Computed values

According to r²SCAN, HgZnSeTe (space group P3m1) has a volume of 29 Å³ per atom.
According to PBE+rVV10L, the Ni2B (101) surface (space group I4/mcm) (slab thickness = 6.4 Å) has a density of states within about 0.2 eV of the Fermi level of 0.654 states/eV per atom.
According to PBE+D3(BJ), a sheet of HfZrS2Se2 (space group Cm) (3L) has an ionization energy of 5.7 eV.
At the GGA-PBEsol level, Sn2PbS2Se (space group Cmcm) shows a density of 6.452 g/cm³, a mean distance to the nearest neighbour of 2.875 Å, a lattice constant a of 5.876 Å, a lattice constant b of 17.53 Å, a lattice constant c of 5.874 Å and a mean distance from Pb to its 6 nearest neighbours of 2.955 Å.
At the PBE0@PBE level, a neutral Al-on-Ga antisite (site 1 of 2) in GaAlN2 (space group P3m1) (32-atom cell) shows a calculated widest gap near the Fermi level of 4.731 eV and a calculated gap between filled and empty levels of 4.731 eV.
According to WC, the KF (001) surface (space group Fm-3m) (slab thickness = 21.3 Å) has a calculated band gap of 5.4 eV. Experiment gives bulk KF (Fm-3m) a band gap of 10.8 eV.
At the GGA-PBE level, a neutral Al vacancy (next to 6 Cu and 2 Ni) in NiCu2Al3 (space group P2/m) (24-atom cell) shows a mean outward shift of the defect site's first shell of neighbours of -0.168 Å and a largest shift of a host atom of 0.388 Å.
At the r²SCAN level, the ZrNb3C4 (11-20) surface (space group R-3m) (slab thickness = 4.8 Å) shows a surface energy of 3.4 J/m².